Computed values

| crystal | space group | method | remark | net moment [μB per atom] |
|---|---|---|---|---|
| Mn1 Sc1 Si1 | P4/nmm, No. 129 | DFT (r2SCAN) | - | 0.00 |
| Cu2 O4 Pb1 | I41/a, No. 88 | r2SCAN+U | - | 0.00 |
| fluorite-type PtGa2 | Fm-3m | DFT (PBEsol) | - | 0.00 |
| Cu1 P2 Pd1 V1 | Pnma, No. 62 | r2SCAN+rVV10 | the magnetic order is undecided | 0.00 |
| Ge1 In2 | P21/m, No. 11 | DFT (r2SCAN) | - | 0.00 |
| Os12Ir5B17 | P3m1 | DFT (r2SCAN) | - | 0.00 |
| La2 O4 Sn1 | P212121, No. 19 | r2SCAN+rVV10 | - | 0.00 |
| Li1 O5 Sb1 Th3 | P4/nmm, No. 129 | DFT (r2SCAN) | - | 0.00 |